Simulation summary

[HSE06 ΔSCF on r2SCAN+rVV10 geometries] hydroxylated α-cristobalite SiO2(101) (single silanols, 4.9 OH/nm²), N atom (in C4H12N2Sn; bonded to 2 C and Sn) of the adsorbed product of the step O-Sn(NMe2)3* + H → O-Sn(NMe2)2* + HNMe2 (earlier: Sn(NMe2)4 binds at O-H and loses NMe2 as HNMe2), coverage 0.61 per nm² (remark: not checked against measurements; the product may have lower forms; about the mean of a spin-split line): N 1s core-level shift relative to N bonded to 2 C and Sn in gas-phase Sn(NMe2)4 = 0.13 eV
[r2SCAN ΔSCF on r2SCAN+rVV10 geometries] (0001) surface of β-Si3N4 with NH2 and NH coverages of 6.0 and 6.0 nm⁻², N atom (in C9H17HfN2; bonded to 2 C and Hf; accepting an H bond from N; one of 2 alike) of the adsorbed product of the step N-H* + HfCp(NMe2)3 → N-Hf(C5H5)(NMe2)2* + HNMe2, coverage 0.67 per nm² (remark: not checked against measurements; the product may have lower forms): N 1s core-level shift (CLS) from the N site with 2 C and one Hf as bonded neighbors in gas-phase Hf(C5H5)(NMe2)3 = -0.99 eV, initial-state component of the N 1s chemical shift with respect to N with one Hf and 2 C neighbours in cyclopentadienyl tris(dimethylamino)hafnium vapour = -0.16 eV, relaxation contribution to the N 1s XPS chemical shift relative to nitrogen bonded to 2 C and one Hf in gas-phase tris(dimethylamido)cyclopentadienylhafnium = -0.83 eV